tetragonal Ba3Sn2 in P4/mbm, (111) surface plane; r²SCAN+rVV10; specific surface energy: 0.61 J/m2
orthorhombic zinc orthovanadate in Cmce, (130) surface plane; r²SCAN; specific surface energy: 0.69 J/m2
Dy5AuTl4 in P4/mmm, (111) surface; PBEsol; specific surface energy: 1.01 J/m2
Ca2Ge2As3P in C2, (101) surface; r²SCAN (remark: perhaps lowered by a distortion); specific surface energy: 0.57 J/m2